DFT results

Within HSE06, orthorhombic Al2MgCo4Mn in Pmmm (remark: doubtful: the cell isn't fully relaxed) is found to have a magnetic moment of 1.3 μB per atom.

Within HSE06, rhombohedral Mn2S3 in R-3c (1.5 GPa) is found to have a magnetic moment of 0.0 μB per atom.

Within r²SCAN+rVV10, monoclinic Pt2MnSe6 in C2/m (alternating spin-up and spin-down (001) planes) is found to have a magnetic moment of 0.0 μB per atom.

Within PBEsol, tetragonal CoIrRu4Si2 in P-4m2 (same cell size and shape as Fe4IrCoSi2) is found to have a magnetic moment of 0.2 μB per atom.